First-principles data

- orthorhombic S6 Se2 Ti1 W3 [Imm2]: GFN1-xTB (tight binding) calculated band gap 0.0 eV
- hexagonal MnS (manganese(II) sulfide) [P6₃/mmc], at 2.5 GPa: PBEsol calculated band gap 0.0 eV
- Sb2STe2 [R3m], +1% biaxial strain in the (0001) plane: HSE06@PBE (remark: doubtful: the k-points may have missed a band edge, or a crossing of bands) calculated band gap 0.6 eV
- tetragonal Al4 Ca1 Pb1 Se8 [P422]: revPBE calculated band gap 2.6 eV